{"compound": "amorphous InGaZnO4", "system": "H atom (of a hydroxyl; nearest O at 0.986 and 1.85 Å; its O has Zn at 2.04 Å (which has 5 O), Ga at 2.17 Å (6 O), In at 2.32 Å (6 O)) at interstitial H (charge +1; as a hydroxyl; nearest metals Zn at 2.2 Å, In at 2.6 Å, Ga at 2.7 Å, In at 2.8 Å and Ga at 2.9 Å)", "method": "LAK on r2SCAN geometries", "remark": "such values missed their lab check, which had only other elements; a learned potential made the glass", "²H quadrupolar coupling constant (C_Q) [MHz]": 0.228, "asymmetry ηQ of the quadrupole coupling tensor": 0.08}
{"compound": "Si dangling bond (backed by two Si and one O) near the interface of SiO2 on Si(001) under 1.5% biaxial tension", "system": "0.8 Å into the Si from interface 2", "method": "HISS", "remark": "one site in one model; shallow levels aren't counted", "preferred charge state for a Fermi level at the Si valence-band edge [e]": 1, "defect charge state with the Fermi level at the Si conduction band edge [e]": 0.00}
{"compound": "amorphous Al2O3 with 7.2 OH per 100 Å² of surface", "system": "tricarbonyl(trimethylenemethane)ruthenium adsorbed on a full inhibitor layer of acetylacetone (enol) (bound by Hacac + OH* → C5H7O2* + H2O; 3.6 per nm²), less one molecule per cell,, 1.11 nm² cell", "method": "transition-state theory on optB88-vdW//r2SCAN+rVV10", "remark": "not checked against measurements; one patch of a glass that a learned potential made; the slab has a lower form; with estimated vibrations", "lg(k_des/s⁻¹), molecular desorption, T = 150 °C": 11.7, "lg(k_des/s⁻¹), molecular desorption, T = 250 °C": 12.8}
{"compound": "a-Si3N4 with 4.3 NH2/nm² and 4.3 NH/nm²", "system": "reaction [C2H3O2]* + MoO2Cl2 → Cl* + [C2H3O2]MoO2Cl at a full inhibitor layer of acetic acid (bound by AcOH + NH2* → C2H3O2* + NH3; 4.3 per nm²), 1.16 nm² cell", "method": "HSE06-D3(BJ)//r2SCAN+rVV10", "remark": "not checked against measurements; from a constrained structure, not a true saddle; its edge-sharing tetrahedra may be unusually reactive; one patch of a glass that a learned potential made; the slab has a lower form", "transition-state energy relative to the separated reactants [eV]": 0.97, "energy barrier with respect to the adsorbed state [eV]": 2.09}
{"compound": "CH3C(O)C(CH)CH2 on Ru(10-11)", "method": "r2SCAN+rVV10//rev-vdW-DF2", "remark": "the same calculation in rev-vdW-DF2 missed its lab check", "formation energy referenced to gas-phase CH4, H2O and H2 [eV]": 3.66}
{"compound": "diamond cubic silicon", "system": "C–vacancy pair (C_Si–V_Si), net spin 0 μB at charge 0 and 1 μB at charge -1", "method": "DD-r2SCAN", "remark": "the spin is unsure; may be a broken-symmetry spin state; from an extrapolated curve; such barriers missed their lab check, and real ones can be far lower", "classical e⁻ capture barrier (CCD curve crossing, q_initial = 0) [eV]": 0.46, "hole capture barrier Eb (classical, CCD, initial charge state q = -1) [eV]": 0.70}
{"compound": "tetragonal (P4mm) KNbO3(001) sandwiched between short-circuited Pd(001) electrodes", "system": "16 cation planes thick, ending in NbO2 below and KO above, fcc Pd strained to fit the film, abrupt single-domain model, polarized toward the top interface", "method": "r2SCAN+rVV10", "remark": "the same calculation in HSE06 missed its lab check; carriers spilled into the film in r2SCAN+rVV10, so barriers and fields reflect a pinned band edge, not the interface", "n-type Schottky barrier with polarisation pointing away from the interface [eV]": -0.01, "electron SBH at the interface on the head side of the polarization vector [eV]": 0.52, "Schottky barrier for holes ΦBp (P away from the contact) [eV]": 2.00, "hole barrier height for polarization directed toward the interface [eV]": 1.47}
{"compound": "HCl* → Cl* + H* on CO-precovered Rh(111) (7.9 CO/nm²)", "system": "1.01 nm² cell", "method": "r2SCAN+rVV10//rev-vdW-DF2", "remark": "the same calculation in rev-vdW-DF2 missed its lab check on clean surfaces' barriers; the slab's lower magnetic state isn't used", "forward barrier Ea,fwd, referenced to the adsorbed reactant [eV]": 0.17, "transition-state energy relative to the separately adsorbed products [eV]": 1.14}
{"compound": "gas-phase dissociative ionization e⁻ + MgCp(SH) → Mg(SH)⁺ + Cp + 2 e⁻", "method": "ωB97M-V//ωB97X-D3(BJ)", "remark": "not checked against measurements", "0 K thermochemical limit for the reaction [eV]": 10.80}
{"compound": "bare Mo(110) versus amorphous HfO2 with 6.7 OH per nm²", "system": "initial uptake of MoO2Cl2 after the inhibitor pyridine (100 Pa; a full layer wherever it stays), precursor at 10 Pa", "method": "transition-state theory on optB88-vdW//r2SCAN+rVV10 (no better than guessing on published processes)", "remark": "r2SCAN+rVV10 missed its lab check on sticking probabilities; first steps on ideal surfaces, not a film's selectivity; one patch of a glass that a learned potential made; this approach missed its lab check on selectivity; uptake on Mo(110) is rough", "base-10 logarithm of the uptake rate on Mo(110) relative to HfO2 at 250 °C": -3.1, "base-10 logarithm of the uptake rate on Mo(110) relative to HfO2 at 400 °C": -3.5, "base-10 logarithm of the uptake rate on Mo(110) relative to HfO2 at 550 °C": -3.6}
{"compound": "SiO2(101) surface (α-cristobalite) bearing 4.9 OH/nm² as single silanols", "system": "reaction Ge-O-H* + HfCl4 → Ge-O-HfCl3* + HCl (next cycle's ligand exchange; following O-H* + GeCl4 → O-GeCl3* + HCl and then O-GeCl3* + H2O → O-GeCl2(OH)* + HCl and then O-GeCl2(OH)* + H2O → O-GeCl(OH)2* + HCl and then O-GeCl(OH)2* + H2O → O-Ge(OH)3* + HCl; the grafted Ge is bonded to one O of the surface), 1.63 nm² cell", "method": "transition-state theory on ωB97M-V//r2SCAN+rVV10", "remark": "r2SCAN+rVV10 missed its lab check on barriers; the products lie above the transition state", "log10 k (s⁻¹) for barrier crossing from the adsorbed state, 100 °C": 1.3, "log10 k (s⁻¹) for barrier crossing from the adsorbed state, 200 °C": 3.8, "log10 k (s⁻¹) for barrier crossing from the adsorbed state, 300 °C": 5.4, "log10 k (s⁻¹) for barrier crossing from the adsorbed state, 400 °C": 6.6}
{"compound": "alpha-gallium nitride", "system": "vacancy-H pair (V_Ga–H_i), net spin 1 μB at charge -1 and 0 μB at charge -2", "method": "HSE06", "remark": "such values missed their lab check", "E_rel (q = -1, from the q = -2 geometry) [eV]": 0.55, "S (q = -1, from the q = -2 geometry)": 13, "effective phonon energy ħΩ in charge state -1, along the -1/-2 configuration coordinate [meV]": 35, "E_rel (q = -2, from the q = -1 geometry) [eV]": 0.66, "S (q = -2, from the q = -1 geometry)": 15, "effective phonon energy ħΩ in charge state -2, along the -1/-2 configuration coordinate [meV]": 38}
{"compound": "polar orthorhombic (Pca21) ZrO2 with Gd on 6.25% of the cation sites, Sc on 6.25% of the cation sites and compensating vacancies on 3.12% of the O sites", "system": "stress-free, one quasi-random Zr28Gd2Sc2O62 cell, uniform polarization reversal with oxygen crossing the cation planes, through Pbcm", "method": "r2SCAN+rVV10", "remark": "a more distorted form of the stress-free polar phase is lower; 4f levels left out", "volume per cation site (TS) [Å^3]": 33.60, "computed bandgap energy (at the transition state) [eV]": 3.7}
{"compound": "planar-constrained hexagonal h-GaN with 16.7% of the cations replaced by Zn and 8.33% by Nb", "system": "stress-free, one quasi-random Ga36Zn8Nb4N48 cell", "method": "r2SCAN+rVV10", "volume per cation [Å^3]": 22.65, "c-to-a ratio": 1.399}
{"compound": "isolated Ru adatom on Cu(111) with 25% Sb in the top layer", "method": "r2SCAN+rVV10", "remark": "this method missed its lab check on metal adatoms; the adatom is metastable, as it's lower once it enters or rearranges the surface; the added element's arrangement is assumed", "adatom adsorption energy E_ads (gas-phase atom as zero, negative if bound) [eV]": -3.610}
{"compound": "2×1-reconstructed Si0.5Ge0.5(100) surface, one H on each dimer atom, after it has adsorbed 1.6 HF per nm²", "system": "removal of one surface atom as GeH2(g), 1.23 nm² cell", "method": "HSE06//r2SCAN+rVV10", "remark": "not checked against measurements; a rebuilt layer, which a real surface needn't reach; an upper bound; one random arrangement of the alloy", "removal energy at the easiest site found, with any ligands taken from the surface [eV]": 3.86}